Simulation summary

amorphous Ga-Zn oxide (Ga:Zn = 1:2), O atom (bonded to 1 Ga and 3 Zn; 3.37 Å from the defect) at an O vacancy (charge 0; the missing O was bonded to 2 Ga and 1 Zn; nearest metals Zn at 1.5 Å, Ga at 1.9 Å, Ga at 2.4 Å, Zn at 3.2 Å and Zn at 3.4 Å) | DFT-r2SCAN (remark: not checked against measurements; a learned potential made the glass; with the core hole its sign may differ) | ΔE_B(O 1s, initial state) with respect to the pristine-film O average 0.45 eV | ΔE_B(O 1s, initial state) with respect to the same site in the defect-free cell 0.20 eV
glassy Ga2O3, O atom (bonded to 3 Ga; 3.43 Å from the defect) (the higher in shift of 2 such) at interstitial H (charge -1; as H on metal; nearest metals Ga at 1.7 Å, Ga at 1.8 Å, Ga at 2.6 Å, Ga at 2.9 Å and Ga at 3.2 Å) | DFT-r2SCAN (remark: not checked against measurements; a learned potential made the glass; usually not the lowest form at this charge; without the cell's charged background, about 0.2 eV higher per unit of positive charge; with the core hole its sign may differ) | ΔE_B(O 1s, initial state) with respect to the pristine-film O average 0.27 eV | ΔE_B(O 1s, initial state) with respect to the same site in the defect-free cell -0.02 eV
amorphous In-Ga mixed oxide with a molar In-to-Ga ratio of 1:1, O atom (bonded to 2 In and 1 Ga; 2.91 Å from the defect) at an O vacancy holding two H (charge +2; as one H on metal and a hydroxyl; the missing O was bonded to 2 In and 1 Ga; nearest metals Ga at 1.8 Å, In at 2.3 Å, In at 2.9 Å, In at 3.7 Å and Ga at 3.7 Å) | DFT-r2SCAN (remark: not checked against measurements; a learned potential made the glass; without the cell's charged background, about 0.2 eV higher per unit of positive charge; with the core hole its sign may differ) | ΔE_B(O 1s, initial state) with respect to the pristine-film O average -0.40 eV | ΔE_B(O 1s, initial state) with respect to the same site in the defect-free cell 0.05 eV
amorphous In-Zn mixed oxide with a molar In-to-Zn ratio of 2:1, O atom (bonded to 4 In; 3.15 Å from the defect) at an O vacancy (charge 0; the missing O was bonded to 3 In; nearest metals In at 1.7 Å, In at 2.1 Å, In at 3.4 Å, In at 3.6 Å and In at 3.8 Å) | DFT-r2SCAN (remark: not checked against measurements; a learned potential made the glass; it may ionize in a larger cell; with the core hole its sign may differ) | ΔE_B(O 1s, initial state) with respect to the pristine-film O average 0.06 eV | ΔE_B(O 1s, initial state) with respect to the same site in the defect-free cell -0.25 eV
amorphous In-Zn mixed oxide with a molar In-to-Zn ratio of 5:1, O atom (bonded to 2 In and 1 Zn; 3.97 Å from the defect) at interstitial H (charge -1; as H on metal; nearest metals In at 1.8 Å, In at 1.9 Å, In at 2.1 Å, Zn at 3.1 Å and In at 3.4 Å) | DFT-r2SCAN (remark: not checked against measurements; a learned potential made the glass; the structure isn't a minimum in HSE06; usually not the lowest form at this charge; without the cell's charged background, about 0.2 eV higher per unit of positive charge; with the core hole its sign may differ) | ΔE_B(O 1s, initial state) with respect to the pristine-film O average 0.17 eV | ΔE_B(O 1s, initial state) with respect to the same site in the defect-free cell -0.22 eV
InGaZnO4 (amorphous, low density, 5.24 g/cm³), O atom (of a hydroxyl; neighbours Zn at 1.91 Å (which has 3 O), Zn at 1.95 Å (4 O); H at 0.968 Å; 0.97 Å from the defect) at interstitial H (charge +1; as a hydroxyl; nearest metals Zn at 2.5 Å, Zn at 2.6 Å, Ga at 3.3 Å, Zn at 3.4 Å and In at 3.4 Å) | DFT-r2SCAN (remark: not checked against measurements; a learned potential made the glass; includes a lasting rearrangement of the glass; without the cell's charged background, about 0.2 eV higher per unit of positive charge; with the core hole its sign may differ) | ΔE_B(O 1s, initial state) with respect to the pristine-film O average 0.01 eV | ΔE_B(O 1s, initial state) with respect to the same site in the defect-free cell 0.68 eV
amorphous Ga-Zn mixed oxide with a molar Ga-to-Zn ratio of 2:1, O atom (bonded to 1 Ga and 2 Zn; 2.72 Å from the defect) at an O vacancy holding one H (charge +1; as H on metal; the missing O was bonded to 2 Ga and 1 Zn; nearest metals Ga at 1.8 Å, Zn at 2.1 Å, Ga at 2.7 Å, Ga at 3.6 Å and Ga at 3.6 Å) | DFT-r2SCAN (remark: not checked against measurements; a learned potential made the glass; without the cell's charged background, about 0.2 eV higher per unit of positive charge; with the core hole its sign may differ) | ΔE_B(O 1s, initial state) with respect to the pristine-film O average -0.60 eV | ΔE_B(O 1s, initial state) with respect to the same site in the defect-free cell 0.14 eV
amorphous In-Ga-Zn oxide (In:Ga:Zn = 2:3:1), O atom (bonded to 1 In and 2 Ga; 2.73 Å from the defect) at an O vacancy (charge 0; the missing O was bonded to 3 In and 1 Ga; nearest metals In at 1.7 Å, In at 2.3 Å, Ga at 2.5 Å, Ga at 2.8 Å and In at 2.8 Å) | DFT-r2SCAN (remark: not checked against measurements; a learned potential made the glass; with the core hole its sign may differ) | ΔE_B(O 1s, initial state) with respect to the pristine-film O average -0.30 eV | ΔE_B(O 1s, initial state) with respect to the same site in the defect-free cell -0.03 eV
amorphous In-Zn oxide (In:Zn = 1:5), O atom (neighbours Zn at 1.97 Å (which has 4 O), Zn at 1.98 Å (4 O), Zn at 1.99 Å (4 O), In at 2.10 Å (5 O); 3.58 Å from the defect) at an O vacancy (charge +2; the missing O was bonded to 1 In and 2 Zn; nearest metals In at 2.1 Å, Zn at 2.3 Å, Zn at 2.4 Å, Zn at 3.1 Å and Zn at 3.1 Å) | DFT-r2SCAN (remark: not checked against measurements; a learned potential made the glass; without the cell's charged background, about 0.2 eV higher per unit of positive charge; with the core hole its sign may differ) | ΔE_B(O 1s, initial state) with respect to the pristine-film O average 0.04 eV | ΔE_B(O 1s, initial state) with respect to the same site in the defect-free cell 0.61 eV
amorphous phase of In-Ga-Zn-O with 3:2:1 cation stoichiometry, O atom (bonded to 3 In and 1 Zn; 3.92 Å from the defect) at interstitial H (charge -1; as H on metal; nearest metals Zn at 1.7 Å, In at 1.8 Å, In at 2.6 Å, In at 3.3 Å and Ga at 3.7 Å) | DFT-r2SCAN (remark: not checked against measurements; a learned potential made the glass; usually not the lowest form at this charge; without the cell's charged background, about 0.2 eV higher per unit of positive charge; with the core hole its sign may differ) | ΔE_B(O 1s, initial state) with respect to the pristine-film O average -0.66 eV | ΔE_B(O 1s, initial state) with respect to the same site in the defect-free cell 0.09 eV